First-principles data

Compound  Symmetry  Case  Theory  Remark  ΔE_sub [eV]
linzhiite (FeSi2)  -  point defect Ru_Fe, sublattice concentration 1/8  GGA-PBEsol  -  0.32
TiMo3Se7Te  P1, no. 1  point defect Cl_Se (site 3 of 7), sublattice concentration 1/14  rVV10  -  -0.16
monoclinic Ba2BiTaO6  -  point defect Sr_Ba, sublattice concentration 1/8  PET-OMat-S+D3(BJ) (machine-learned potential)  -  0.02
BaIr2Ga9  P6/mmm  Pt substituting for Ir, 1 in 4  SG4  doubtful: it includes the strain energy of another functional's geometry  0.22
Mo3ReS4Se4  Imm2, no. 44  point defect W_Mo (next to 4 S and 2 Se), sublattice concentration 1/6  SevenNet-l3i5 (machine-learned potential)  doubtful: it includes the strain energy of another functional's geometry  0.26
ZrTiFe2Ir2Al2  P-4m2  Zn substituting for Fe, 1 in 8  GGA-PBEsol  -  0.62
V2P  Pnma, no. 62  point defect Mo_V (13-fold site), sublattice concentration 1/16  GGA-PBEsol  -  0.59
Sb2Se2Te  R3m, no. 160  point defect P_Se (6-fold site), sublattice concentration 1/14  PBEsol+D3(BJ)  doubtful: it includes the strain energy of another functional's geometry  1.10
LuH3  P-3c1, no. 165  point defect Hf_Lu, sublattice concentration 1/6  HSE  doubtful: the cell isn't fully relaxed  1.16
In4NP2As  P1, no. 1  point defect Fe_In (site 3 of 4), sublattice concentration 1/16  SevenNet-l3i5 (machine-learned potential)  -  0.98
LiAlTe2  I-42d  Cd substituting for Al, 1 in 16  HSE  -  1.77
SrCdSbBr  R-3m, no. 166  point defect Se_Sb, sublattice concentration 1/8  vdW-DF2  doubtful: it includes the strain energy of another functional's geometry  -0.73
Al2MnWO8  Cmmm, no. 65  point defect Mg_Al, sublattice concentration 1/4  HSE  doubtful: it includes the strain energy of another functional's geometry  3.46
Ca2PtPd3Si4  C222, no. 21  point defect Bi_Si (site 3 of 3), sublattice concentration 1/12  PET-OMAD-S (machine-learned potential)  -  1.21
NaAlPO4F  C2/c, no. 15  point defect Ge_P, sublattice concentration 1/4  PET-OMat-S (machine-learned potential)  -  4.68
PtOF2  -  Se substituting for F (2-fold site) in a sheet, 1 in 16  SOGGA  doubtful: it includes the strain energy of another functional's geometry  1.68
ScNbC2  P6_3/mmc, no. 194  point defect La_Sc, sublattice concentration 1/8  r2SCAN+SOC  doubtful: it includes the strain energy of another functional's geometry  3.30
ordered Cd0.75Hg0.25Te  I-42m, no. 121  point defect Sb_Te, sublattice concentration 1/16  MACE-MPA-0 (machine-learned potential)  -  1.01
MgHg2Zn2Se5  I-4m2, no. 119  point defect Cd_Mg, sublattice concentration 1/5  HSE  -  1.30
Al8Si  I4/mmm  Cd substituting for Al (next to 10 Al and 2 Si), 1 in 64  r2SCAN+SOC  doubtful: it includes the strain energy of another functional's geometry  0.82
Hf4SbAs2P  P-6m2, no. 187  point defect Sn_Sb, sublattice concentration 1/4  rev-vdW-DF2  doubtful: it includes the strain energy of another functional's geometry  0.62
Sc2In3AlN6  Pmm2, no. 25  point defect O_N (site 4 of 6), sublattice concentration 1/12  LDA  doubtful: it includes the strain energy of another functional's geometry  -2.17
VRuCoSi3  R3m, no. 160  point defect Pt_Ru, sublattice concentration 1/4  PET-OMAD-S (machine-learned potential)  -  -0.83
D022 TaPd3  I4/mmm  Rh substituting for Ta, 1 in 9  HSE  -  2.18